DFT results

Ag₂BaNb₂O₇ (I4/mmm) / MACE-MPA-0 (machine-learned potential) (remark: without LO-TO splitting) / top optical phonon 694 cm⁻¹
InAl3P2Sb2 (Cmm2) / SG4 (remark: without LO-TO splitting) / top optical phonon 382 cm⁻¹
Al₃As₂Se (P3̄m1) / SevenNet-l3i5 (machine-learned potential) (remark: without LO-TO splitting) / top optical phonon 288 cm⁻¹
Se₃Ti (Cmcm) / rev-vdW-DF2 (remark: without LO-TO splitting) / top optical phonon 314 cm⁻¹
Ag₆GaZn (P4/mmm) / hybrid DFT (HSE06) (remark: without LO-TO splitting) / top optical phonon 159 cm⁻¹
O₃SiZn (Ibam), uniaxial [001] strain of +2%, laterally clamped / r2SCAN+D3(BJ) (remark: without LO-TO splitting) / top optical phonon 1076 cm⁻¹
PdFe8Pt3 (P2/m) / DFT (r2SCAN) (remark: without LO-TO splitting) / top optical phonon 268 cm⁻¹
Ga₂La₃RuZn₃ (P6̄2m) / PET-OMat-S (machine-learned potential) (remark: without LO-TO splitting) / top optical phonon 161 cm⁻¹
Fe₂Ni₉Pd (P4/mmm) / EAM (force field) (remark: without LO-TO splitting) / top optical phonon 305 cm⁻¹
Bi₃Mg₄Rb (P4/mmm) / SevenNet-l3i5 (machine-learned potential) (remark: without LO-TO splitting) / top optical phonon 200 cm⁻¹
Cr₂Pd₉Ti (P4/mmm) / MACE-MPA-0 (machine-learned potential) (remark: without LO-TO splitting) / top optical phonon 205 cm⁻¹
PuSi (F4̄3m) / GAM (remark: not the ground state; without LO-TO splitting) / top optical phonon 191 cm⁻¹
Co₅Ge₄Ti (P4/mmm) / PET-OMat-S (machine-learned potential) (remark: without LO-TO splitting) / top optical phonon 251 cm⁻¹
OSiTi₃ (Pm3̄m) / DFT (PBEsol) (remark: without LO-TO splitting) / top optical phonon 650 cm⁻¹
AuPb (P6₃/mmc) / hybrid DFT (HSE06) (remark: without LO-TO splitting) / top optical phonon 142 cm⁻¹
ZnCN2 (P63/mmc) / hybrid DFT (HSE06) (remark: without LO-TO splitting) / top optical phonon 2300 cm⁻¹
Ag₂AsGaSe₄ (I4̄) / PET-OMat-S+D3(BJ) (machine-learned potential) (remark: without LO-TO splitting) / top optical phonon 223 cm⁻¹
ordered AlAs₀.₅Sb₀.₅ (R3m) / SevenNet-l3i5 (machine-learned potential) (remark: without LO-TO splitting) / top optical phonon 348 cm⁻¹
GeNiSn₂Sr (I4mm) / hybrid DFT (HSE06) (remark: without LO-TO splitting) / top optical phonon 235 cm⁻¹
GeSc₂Te₄ (I4̄m2) / PET-OMAD-S (machine-learned potential) (remark: without LO-TO splitting) / top optical phonon 216 cm⁻¹
CoFe₃ (P2/m) / PET-OMat-S (machine-learned potential) (remark: without LO-TO splitting) / top optical phonon 301 cm⁻¹
LaNa₂Se₄Y (P2/m) / DFT (PBEsol) (remark: without LO-TO splitting) / top optical phonon 204 cm⁻¹
Cu₃GeO₄ (I4̄2m) / SevenNet-0 (machine-learned potential) (remark: without LO-TO splitting) / top optical phonon 625 cm⁻¹
BaNiPdP4 (I-4m2) / SevenNet-l3i5 (machine-learned potential) (remark: without LO-TO splitting) / top optical phonon 446 cm⁻¹
Cd6PbS3Te4 (R3m) / PET-MAD-S 1.6 (machine-learned potential) (remark: without LO-TO splitting) / top optical phonon 272 cm⁻¹
B₄GaP₅ (R3m) / PET-OMat-S (machine-learned potential) (remark: without LO-TO splitting) / top optical phonon 780 cm⁻¹
GeSb2S2Te2 (Imm2) / PET-OMAD-S (machine-learned potential) (remark: without LO-TO splitting) / top optical phonon 294 cm⁻¹
As₂GePb (P4̄m2) / PET-OMat-S (machine-learned potential) (remark: without LO-TO splitting) / top optical phonon 227 cm⁻¹
LaPbPd₆ (P4/mmm) / MACE-MPA-0 (machine-learned potential) (remark: without LO-TO splitting) / top optical phonon 149 cm⁻¹
Co₄Fe₅Ni (P4/mmm) / MACE-MPA-0 (machine-learned potential) (remark: without LO-TO splitting) / top optical phonon 259 cm⁻¹
CGe (R3m) / DFT (PBEsol) (remark: without LO-TO splitting) / top optical phonon 775 cm⁻¹
AlAs₂In₂Sb (Imm2) / DFT (PBEsol) (remark: without LO-TO splitting) / top optical phonon 327 cm⁻¹